formula  system  method  remark  dissociation energy at 0 K [eV]
GaFBr2 → GaBr2 + F (gas phase)  -  PBE0-D3(BJ)//ωB97X-D3(BJ)  not checked against measurements  4.93
PN → P + N (gas phase)  parent molecule: phosphorus mononitride  B2GP-PLYP-D3(BJ)//ωB97X-D3(BJ)  not checked against measurements  6.14
gas-phase dissociation SiMe(OSiH3) → SiMe + SiH3O  -  B2GP-PLYP-D3(BJ)//ωB97X-D3(BJ)  not checked against measurements  5.44
gas-phase dissociation Mo(iPr)Cl5 → MoCl5 + iPr  -  B2GP-PLYP-D3(BJ)//ωB97X-D3(BJ)  not checked against measurements  0.69
removal of CF3 from gaseous Si(CF3)2 to leave Si(CF3)  -  ωB97M-V//ωB97X-D3(BJ)  not checked against measurements  3.09
the gas-phase dissociation CoCl2(NH2) → CoCl(NH2) + Cl  -  PBE0-D3(BJ)//ωB97X-D3(BJ)  not checked against measurements  2.36
the gas-phase dissociation PbI4 → PbI3 + I  -  CCSD(T)//ωB97X-D3(BJ)  not checked against measurements  1.54
SnF2Br2 → SnF2Br + Br (gas phase)  -  PBE0-D3(BJ)//ωB97X-D3(BJ)  not checked against measurements  2.98
removal of PH3 from gaseous GaH2(PH3) to leave GaH2  -  ωB97M-V//ωB97X-D3(BJ)  not checked against measurements  0.39
TeHI → TeH + I (gas phase)  -  B2GP-PLYP-D3(BJ)//ωB97X-D3(BJ)  not checked against measurements  1.56
removal of CF3 from gaseous In(CF3)2 to leave In(CF3)  -  ωB97M-V//ωB97X-D3(BJ)  not checked against measurements  0.92
TiHF3 → TiHF2 + F (gas phase)  -  CCSD(T)//ωB97X-D3(BJ)  not checked against measurements  6.03
gas-phase dissociation ZnEt2 → ZnEt + C2H5  -  r2SCAN-D4//ωB97X-D3(BJ)  not checked against measurements  2.55
gas-phase dissociation Si(NMe2)(OEt) → Si(NMe2) + OEt  -  CCSD(T)//ωB97X-D3(BJ)  not checked against measurements; a structure keeps a stray imaginary mode  4.62
GaHCl → GaCl + H (gas phase)  -  ωB97M-V//ωB97X-D3(BJ)  not checked against measurements  0.92
gas-phase dissociation Mo(iPrCp)H → MoH + iPrCp  -  PBE0-D3(BJ)//ωB97X-D3(BJ)  not checked against measurements; a ground state's spin is unsure  2.94